r²SCAN+U run on monoclinic Ti2Fe4O9 (Cc) finished: maximum local moment m_max = 3.91 μ_B, magnetization = 0.00 T, energy change from FM to the most stable non-FM ordering = -71 meV per magnetic atom
r²SCAN+rVV10 run on triclinic Hg7FeAs8P8 (P1) (remark: the magnetic order is undecided) finished: maximum local moment m_max = 2.47 μ_B, magnetization = 0.05 T, absolute DOS spin polarization at E_F = 26 %, energy change from FM to the most stable non-FM ordering = 0.0 meV per magnetic atom
r2SCAN meta-GGA run on monoclinic Pt2Eu5 (C2/c) finished: maximum local moment m_max = 6.87 μ_B, magnetization = 1.96 T, absolute DOS spin polarization at E_F = 52 %, energy change from FM to the most stable non-FM ordering = 16 meV per magnetic atom
r2SCAN meta-GGA run on Mn7Fe (Im-3m) finished: maximum local moment m_max = 3.61 μ_B, magnetization = 0.52 T, absolute DOS spin polarization at E_F = 32 %
r²SCAN+U run on CrMo31O48 (R3) finished: maximum local moment m_max = 2.45 μ_B, magnetization = 0.00 T, energy change from FM to the most stable non-FM ordering = -200 meV per magnetic atom
r²SCAN+rVV10 run on CoNi8 (I4/mmm) finished: maximum local moment m_max = 2.07 μ_B, magnetization = 0.98 T, absolute DOS spin polarization at E_F = 68 %, energy change from FM to the most stable non-FM ordering = 69 meV per magnetic atom
r2SCAN meta-GGA run on hexagonal In2CoZr6 (P-62m) (remark: the magnetic order is undecided) finished: maximum local moment m_max = 0.14 μ_B, magnetization = 0.10 T, absolute DOS spin polarization at E_F = 7 %
r2SCAN meta-GGA run on orthorhombic CoLa3 (Pnma) finished: maximum local moment m_max = 0.08 μ_B, magnetization = 0.04 T, absolute DOS spin polarization at E_F = 25 %
r²SCAN+U run on Sr7Cu16ZnO24 (C2) finished: maximum local moment m_max = 0.60 μ_B, magnetization = 0.00 T, energy change from FM to the most stable non-FM ordering = -142.7 meV per magnetic atom
r2SCAN meta-GGA run on monoclinic Rh31TiMg32Si32 (Cm) (remark: the magnetic order is undecided) finished: maximum local moment m_max = 0.27 μ_B, magnetization = 0.00 T, absolute DOS spin polarization at E_F = 2 %
r²SCAN+rVV10 run on Sc4C2S (R-3m) (remark: the magnetic order is undecided) finished: maximum local moment m_max = 0.04 μ_B, magnetization = 0.04 T, absolute DOS spin polarization at E_F = 42 %
r2SCAN meta-GGA run on Ga7Ta8TcF48 (P1) (remark: the magnetic order is undecided) finished: maximum local moment m_max = 3.13 μ_B, magnetization = 0.04 T, energy change from FM to the most stable non-FM ordering = 0.0 meV per magnetic atom
HSE06 hybrid DFT run on gadolinium gallium garnet (Gd3Ga5O12) (remark: the magnetic order is undecided) finished: maximum local moment m_max = 6.90 μ_B, magnetization = 0.00 T, energy change from FM to the most stable non-FM ordering = 0.0 meV per magnetic atom
r2SCAN meta-GGA run on trigonal Ti2GaF9 (P-3m1) (remark: the magnetic order is undecided) finished: maximum local moment m_max = 0.73 μ_B, magnetization = 0.13 T
r2SCAN meta-GGA run on triclinic PtBe7Zn8S16 (P1) (remark: the magnetic order is undecided) finished: maximum local moment m_max = 0.81 μ_B, magnetization = 0.04 T, energy change from FM to the most stable non-FM ordering = -1 meV per magnetic atom
revTPSS run on cubic Al3Co4Fe (Im-3m) finished: maximum local moment m_max = 2.66 μ_B, magnetization = 0.65 T, absolute DOS spin polarization at E_F = 100 %, energy change from FM to the most stable non-FM ordering = 54 meV per magnetic atom
r²SCANh run on Y8MnSc18N27 (C2/m) (remark: the magnetic order is undecided) finished: maximum local moment m_max = 3.62 μ_B, magnetization = 0.07 T
r2SCAN meta-GGA run on TiCo7 (Fm-3m) finished: maximum local moment m_max = 2.05 μ_B, magnetization = 1.36 T, absolute DOS spin polarization at E_F = 71 %, energy change from FM to the most stable non-FM ordering = 123 meV per magnetic atom
r2SCAN meta-GGA run on monoclinic IrAl8Ca3O16 (Cm) (remark: the magnetic order is undecided) finished: maximum local moment m_max = 2.00 μ_B, magnetization = 0.12 T, energy change from FM to the most stable non-FM ordering = -1 meV per magnetic atom
r2SCAN meta-GGA run on tetragonal Mn4NbTi5 (P4/mmm) (remark: the magnetic order is undecided) finished: maximum local moment m_max = 2.20 μ_B, magnetization = 0.00 T, absolute DOS spin polarization at E_F = 0.00 %
r2SCAN meta-GGA run on triclinic Zr7PtO16 (P1) finished: maximum local moment m_max = 0.69 μ_B, magnetization = 0.09 T
r2SCAN meta-GGA run on triclinic Ir7CoSr24O48 (P-1) (remark: the magnetic order is undecided) finished: maximum local moment m_max = 1.42 μ_B, magnetization = 0.00 T, energy change from FM to the most stable non-FM ordering = -13 meV per magnetic atom
r²SCAN+U run on tetragonal NiBi2O6 (P4_2/mnm) finished: maximum local moment m_max = 1.69 μ_B, magnetization = 0.00 T, energy change from FM to the most stable non-FM ordering = -12 meV per magnetic atom
r2SCAN meta-GGA run on orthorhombic In3AgGd2 (Pmm2) finished: maximum local moment m_max = 7.31 μ_B, magnetization = 0.00 T, absolute DOS spin polarization at E_F = 0.00 %, energy change from FM to the most stable non-FM ordering = -8 meV per magnetic atom
r2SCAN meta-GGA run on orthorhombic Ir5Mn3 (Cmmm) finished: maximum local moment m_max = 3.51 μ_B, magnetization = 0.22 T, absolute DOS spin polarization at E_F = 49 %, energy change from FM to the most stable non-FM ordering = -200 meV per magnetic atom
r2SCAN meta-GGA run on tetragonal Sc3Ge2 (P4/mbm) (remark: the magnetic order is undecided) finished: maximum local moment m_max = 0.05 μ_B, magnetization = 0.03 T, absolute DOS spin polarization at E_F = 9 %, energy change from FM to the most stable non-FM ordering = 0.0 meV per magnetic atom
r²SCAN+rVV10 run on orthorhombic OsCd23Hg8Te32 (P222) finished: maximum local moment m_max = 1.00 μ_B, magnetization = 0.00 T, energy change from FM to the most stable non-FM ordering = -6 meV per magnetic atom
r2SCAN meta-GGA run on orthorhombic CuNa2O2 (Immm) finished: maximum local moment m_max = 0.60 μ_B, magnetization = 0.00 T, energy change from FM to the most stable non-FM ordering = -13 meV per magnetic atom
r2SCAN meta-GGA run on triclinic V7CrCa12O32 (P1) (remark: the magnetic order is undecided) finished: maximum local moment m_max = 0.73 μ_B, magnetization = 0.02 T, energy change from FM to the most stable non-FM ordering = 0.0 meV per magnetic atom
r2SCAN meta-GGA run on hexagonal GaEuSi (P-6m2) finished: maximum local moment m_max = 6.80 μ_B, magnetization = 0.00 T, absolute DOS spin polarization at E_F = 0.00 %, energy change from FM to the most stable non-FM ordering = -11 meV per magnetic atom
r2SCAN meta-GGA run on cubic Co4HfMg (F-43m) finished: maximum local moment m_max = 1.64 μ_B, magnetization = 0.79 T, absolute DOS spin polarization at E_F = 62 %, energy change from FM to the most stable non-FM ordering = 63 meV per magnetic atom
r²SCAN+U+rVV10 run on monoclinic V7Ba8O22 (C2/m) (remark: the magnetic order is undecided) finished: maximum local moment m_max = 1.51 μ_B, magnetization = 0.15 T, energy change from FM to the most stable non-FM ordering = 0.0 meV per magnetic atom